Si5GeN8 (Pm), O substituting for N (site 3 of 8), 1 in 16
functional: RPBE+D3
calculated widest DOS gap near the Fermi level EF: 1.964 eV
calculated highest occupied to lowest unoccupied eigenvalue gap: 0.245 eV

Cu (I4/mmm, tetragonal), (001) biaxial strain, ε∥ = -0.8%
functional: PBE
a-axis length: 2.554 angstrom
length of lattice vector c: 3.659 angstrom

ordered Al₀.₂₅Ga₀.₇₅N (Cm, monoclinic), (010) surface, 4.8 Å slab
functional: HSE06@PBE
E_vac − E_VBM: 6.4 eV

RhLi₄H₄ (I4/m, tetragonal), Rh-site Ni (Ni(Rh)), 1/4 substitution
functional: PBEsol
energy of substitution: 1.0 eV

InP, (110) slab, ca. 8 Å thick, outermost phosphorus exchanged for antimony
functional: PBE
E_vac − E_VBM: 4.3 eV

NiBaS₂ (P4/nmm, tetragonal), (100) surface, 4.3 Å slab
functional: SevenNet-l3i5 (machine-learned potential)
surface energy: 0.4 J m⁻²

ordered Sn₀.₂₅Si₀.₇₅ (Fmm2, orthorhombic), (010) surface, H-passivated thin film, t = 9.6 Å
functional: rSCAN
remark: doubtful: it includes the strain energy of another functional's geometry
surface formation energy with respect to the bulk and H₂ molecules: 0.270 J m⁻²

ZnGeN₂ (P3m1, trigonal), neutral H interstitial (Hᵢ), 36-atom simulation cell
functional: PBEsol
maximum displacement of a host atom from its unrelaxed position: 0.236 angstrom

MoSSe (P-6m2), neutral Se-on-S antisite, 24-atom cell, from the pure elements
functional: optB88-vdW
defect formation enthalpy ΔHf: 0.5 eV

WMoZr₂O₁₀ (Cm, monoclinic), O-site N (N(O)) (site 7 of 8), x_N = 5%
functional: HSE06@PBE
calculated widest DOS gap near the Fermi level EF: 1.803 eV
calculated highest occupied to lowest unoccupied eigenvalue gap: 1.803 eV
net magnetic moment of the simulation cell (spin only): 1 μ_B
largest local magnetic moment (spin contribution): 0.220 μ_B

ZnCuBe₄ (F4̄3m, cubic), neutral Cu vacancy defect (Vac(Cu)), 48-atom simulation cell
functional: PBE
average displacement of first-nearest-neighbor atoms away from the defect site: -0.014 angstrom
maximum displacement of a host atom from its unrelaxed position: 0.077 angstrom

alpha-SnO, 2D sheet, layer count 2
functional: LDA
cleaving energy: 0.5 J m⁻²

PbSn₃PdFe (C2, monoclinic)
functional: PBE
magnetic moment per atom: 0.3 Bohr magnetons per atom

rhombohedral BN
functional: rev-vdW-DF2
a-axis length: 2.512 angstrom
length of lattice vector c: 9.772 angstrom
density: 2.315 g/cm³
average nearest-neighbour interatomic distance: 1.450 angstrom
mean spacing of neighbouring layers: 3.257 angstrom
observed: a = 2.504, c = 10 Å (r-BN, 298 K, X-ray structural analysis), density 2.25 g/cm³ (rhombohedral)

Cd2ZnTe3 (P3m1)
functional: rev-vdW-DF2
calculated VBM–CBM gap: 0.4 eV

RbC₂N₃, (100) slab, ca. 9 Å thick, outermost nitrogen exchanged for arsenic
functional: PBEsol
average nearest-neighbour interatomic distance: 1.581 angstrom
thickness t measured between outermost atomic centres: 8.971 angstrom
shortest interatomic distance between a substituted site and the remainder of the film: 1.709 angstrom

Al₄Te₂SeS (P3m1, trigonal), neutral Se-on-S antisite (Se(S)), 32-atom supercell, elemental reference states
functional: PBE+D3(BJ)
defect formation enthalpy ΔHf: 0.3 eV

Ti₂TaBa₃O₉ (Cmmm, orthorhombic), neutral Ba vacancy defect (Vac(Ba)) (site 1 of 2), 30-atom supercell, elemental reference states
functional: PBEsol
defect formation enthalpy ΔHf: 4.0 eV

hexagonal MoP, (112̄0) surface, 9.6 Å slab
functional: MS2
average DOS within approximately ±0.2 eV of the Fermi level: 0.841 states/eV per atom

Ni₂P (P6̄2m, hexagonal), (101̄0) surface, 20.1 Å slab
functional: r²SCAN
average DOS within approximately ±0.2 eV of the Fermi level: 0.554 states/eV per atom

SnCoRu₂ (Fm3̄m, cubic), (110) surface, 4.3 Å slab
functional: PBEsol
average DOS within approximately ±0.2 eV of the Fermi level: 1.591 states/eV per atom
DOS spin polarization near EF: -4.19 %
largest local magnetic moment (spin contribution): 1.546 μ_B

InGa2P2Sb (P3m1), neutral Sb vacancy, 24-atom cell, from the pure elements
functional: WC
remark: doubtful: it includes the strain energy of another functional's geometry
defect formation enthalpy ΔHf: 0.3 eV

diamond cubic Si
functional: AM05
remark: doubtful: the k-points may have missed a band edge, or a crossing of bands
calculated widest DOS gap near the Fermi level EF: 0.523 eV
calculated highest occupied to lowest unoccupied eigenvalue gap: 0.523 eV
observed: band gap 1.1 eV (bulk)

Al₃Cu₂ (P3̄m1, trigonal), neutral H interstitial (Hᵢ), 30-atom simulation cell
functional: PBEsol
average DOS within approximately ±0.4 eV of the Fermi level: 0.275 states/eV per atom

cubic RuTe₂, (001) surface, 6.4 Å slab
functional: PBEsol
E_vac − E_VBM: 4.8 eV

KNaGe7 (P3m1), (11-20) surface, 12.6 Å film
functional: LDA
remark: doubtful: it includes the strain energy of another functional's geometry
surface energy: 0.5 J m⁻²

Co₂EuSi₂ (I4/mmm, tetragonal)
functional: PBE
magnetic moment per atom: 1.4 Bohr magnetons per atom

Zr₂As₃PS₁₂ (Pm, monoclinic)
functional: PBE
remark: doubtful
one-third of the trace of the high-frequency dielectric tensor: 7.031
n_avg (long-wavelength limit, mean over directions): 2.652

GaIn₂Te₂Se (P3m1, trigonal)
functional: PBEsol
E_form: -0.3 eV atom⁻¹

Ni₃S₂, (101̄1) slab, ca. 8 Å thick, outermost nickel exchanged for vanadium
functional: PBE
calculated VBM–CBM gap: 0.0 eV

Al₂LiNaSe₄ (C222₁, orthorhombic), (100) surface, 9.1 Å slab
functional: PBEsol
average nearest-neighbour interatomic distance: 2.485 angstrom
film thickness (nucleus to nucleus): 9.145 angstrom
minimum interatomic distance: 2.391 angstrom

Sc₅GaN₆ (P6̄m2, hexagonal), neutral Sc vacancy defect (Vac(Sc)) (site 3 of 3), 36-atom supercell, elemental reference states
functional: PET-OMat-S (machine-learned potential)
defect formation enthalpy ΔHf: 9.4 eV